- C6H12S2 in P-1: rVV10 volume per atom 9.8 Å3/atom
- NbCo2B4 (niobium cobalt boride) in Immm: DFT-LDA average DOS within approximately ±0.2 eV of the Fermi level 0.303 states/eV per atom
- Ruddlesden–Popper Ti2Sr3O7 in I4/mmm, (100)-plane biaxial strain: +1.5%: HSE calculated band gap 3.41 eV [experiment: unstrained Ti2Sr3O7 (layered perovskite, I4/mmm): band gap 3.2 eV]
- In6AgZnAu4Y4Ca2 in Imm2: HSE volume per atom 23.1 Å3/atom
- Na2InBiI6 (sodium indium bismuth iodide) in R3, (0001) plane strained biaxially by +1%, remaining dimensions unchanged: GGA-PBEsol orientationally averaged effective hole mass (harmonic average) 0.378 m_e, energy relative to the unstrained structure 0.603 meV/atom, average in-plane stress (tensile positive) 0.283 GPa
- CsTcF6 (cesium technetium fluoride) in R-3m: r²SCAN (remark: doubtful: a missing or small moment may come from starting with too little spin, or none) heat of formation -2.50 eV atom⁻¹
- Hg5S2Te3 in I-4m2, +3.38% shear strain between [001] and [110]: r²SCAN average nearest-neighbor distance 2.667 Å, shortest Te nearest-neighbour distance 2.791 Å, maximum distance from Te to its first-shell neighbors 2.855 Å
- NiAlCl6 (nickel aluminum chloride) in C2/m: HSEsol largest atomic spin magnetic moment 0.919 μB
- Li2YbGdF8 (lithium ytterbium gadolinium fluoride) in I-4: SevenNet-0 (machine-learned potential) lowest optical phonon frequency at Γ (imaginary shown as negative) 84.28 1/cm
- ScNi2Ga7 intermetallic in I4/mmm: r²SCAN crystallographic density Dx 6.930 g/cc, average nearest-neighbor distance 2.498 Å, cell length a 4.057 Å, unit-cell edge length c 18.93 Å, Ni-site bond length averaged over the 8 nearest neighbours 2.440 Å
- C2H4O2SSe in Pc, ε_[010] = -3%, uniaxial: HSE06+D3 maximum distance from O to its first-shell neighbors 1.432 Å
- BiTaO4 (bismuth tantalum oxide) in I41/amd: GGA-PBEsol orientationally averaged effective hole mass (harmonic average) 0.740 m_e, Voigt–Reuss–Hill shear modulus 34.18 GPa, aggregate Young's modulus Y (VRH) 93.93 GPa, elastic stiffness c11 211.3 GPa, elastic stiffness c12 58.29 GPa
- Ti2PdNiSi4 in Pm, -3.6% uniaxial strain along [010]: GGA-PBEsol average DOS within approximately ±0.2 eV of the Fermi level 0.421 states/eV per atom, energy relative to the unstrained structure 7.745 meV/atom, uniaxial stress (tension positive) -0.634 GPa
- Si5Ge3Sn2 in Cm, ε_[001] = -1.5%, uniaxial: SevenNet-0 (machine-learned potential) energy relative to the unstrained structure 1.082 meV/atom, uniaxial stress (tension positive) -0.960 GPa
- Ca2HgO2I2 in C2/m, on the lattice of Ca2HgO2Br2: r²SCAN effective mass of electrons 0.49 m_e
- cubic Sn2Bi2O7: MACE-MPA-0 (machine-learned potential) heat of formation -1.66 eV atom⁻¹
- MgHg2ZnTe4 (magnesium mercury zinc telluride) in P3m1: r2SCAN0 calculated min. direct gap 1.730 eV
- CuSbTe in Pmn21: HSE (remark: doubtful: it includes the strain energy of another functional's geometry) heat of formation 0.00 eV atom⁻¹
- MgBeCd2Te4 in P3m1, on the lattice of MgBeZn2Te4: GGA-PBEsol average nearest-neighbor distance 2.573 Å, Cd-site bond length averaged over the 4 nearest neighbours 2.686 Å
- Rb2UO4 (rubidium uranium oxide) in I4/mmm: rVV10+U volume per atom 19.3 Å3/atom
- LaY4Ga5 intermetallic in P4/mmm: r²SCAN volume per atom 23.4 Å3/atom
- WMn2Ge (tungsten manganese germanide) in P4/mmm: RPA@PBEsol (remark: doubtful: it includes the strain energy of another functional's geometry) heat of formation -0.02 eV atom⁻¹
- AlIn6As6P in R3m, (0001)-plane biaxial strain: -1%: PET-MAD-S 1.6 (machine-learned potential) volume per atom 26.8 Å3/atom
- NbTaGe (niobium tantalum germanide) in I4/mmm: MACE-MPA-0 (machine-learned potential) lowest optical phonon frequency at Γ (imaginary shown as negative) 74.84 1/cm